DFT results

| compound | symmetry | system | functional | ¹³C Fermi contact term a [MHz] | anisotropic ¹³C HFC A_aniso (A∥ = A_iso + 2A_aniso) [MHz] | Voronoi spin population of the atom [electrons] |
|---|---|---|---|---|---|---|
| 4H-SiC | P63mc | complex of substitutional phosphorus on the silicon site and a nitrogen interstitial defect (P_Si–N_i), 4H polytype, charge +1, spin 1/2, on the quasi-cubic site of Si, about C1 symmetry, nucleus: C with 1 N at 1.36 Å, 1 P at 1.73 Å and 1 Si at 1.82 Å, with the most spin | DD-PBE0 on HSE06 geometries | 64.0 | 64.0 | 0.639 |